Simulation summary

compound	space group	case	method	result
Sc$_4$C$_2$S	R$\bar{3}$m	-	r2SCAN+rVV10	surface energy weighted by Wulff facet area fractions 1.25 J m-2; Wulff shape flatness 1.287; equilibrium crystal shape (ECS) elongation 1; ΔE$_f$ (5 nm particle) -0.980 eV/atom
NaPd6Si4	P-6m2	(10-10) surface	r²SCAN	specific surface energy 1.21 J m-2
SnCoFe$_2$	F$\bar{4}$3m	Si$_{\mathrm{i}}$	r²SCAN	change in cell volume induced by one extra silicon atom 23.9 Å3; change in total magnetic moment of the cell on adding one Si atom 1.26 μ_B
lithium aluminum selenide	Pna2₁	-	HSE06	formation enthalpy -1.24 eV/atom
Bi2Si3O9	P63/m	-	r²SCAN	mass per unit volume 5.56 g/cm3; decomposition energy (negative if stable) 3 meV per atom; cohesion energy 5.60 eV/atom
Cd$_2$AgLi$_9$	P$\bar{3}$m1	-	PBEsol	mass per unit volume 3.18 g/cm3; decomposition energy (negative if stable) 5 meV per atom; DOS at E$_F$ 0.43 per eV per atom
Heusler FeCo$_2$Si	-	-	r²SCAN	transport spin polarisation P$_t$ (negative for minority spin) 98 %; lowest plasma frequency ω$_p$ along any direction 6.30 eV; maximum plasma frequency over all directions 6.30 eV; resistivity–mean free path product 13.0 10⁻¹⁶ Ω m²; resistivity × electron MFP, best axis 13.0 10⁻¹⁶ Ω m²; resistivity–mean free path product along the least favorable axis 13.0 10⁻¹⁶ Ω m²
monoclinic MoMnSr$_2$O$_6$	-	-	r2SCAN+U	B$_0$ 136 GPa